* bare Si(001)-2×1 surface, reaction PH2C(CH3)3(g) → PHC(CH3)3* + H* (dissociative adsorption) at neighbouring atoms of two dimers in one row (bare Si and bare Si), 2.36 nm² simulation cell: HSE06-D3(BJ)//r²SCAN+rVV10 (remark: r2SCAN+rVV10 missed its lab check on barriers; the path was followed in a higher electronic state) activation energy with respect to the adsorbed reactant 0.80 eV
* amorphous Si3N4 with 4.3 NH2 and 4.3 NH per nm², reaction N-H* + InMe3 → N-InMe2* + CH4 (first ligand exchange), computational cell spanning 1.16 nm^2: r²SCAN+rVV10 (remark: this method missed its lab check on barriers; its edge-sharing tetrahedra may be unusually reactive; one patch of a glass that a learned potential made) ΔE‡ relative to the adsorbed reactants 1.15 eV, saddle-point energy relative to the reactant asymptote -0.12 eV, reverse barrier height measured from the adsorbed product state 1.62 eV, overall ΔE‡ including the desorption step (greatest rise from any state to any that follows it) 1.15 eV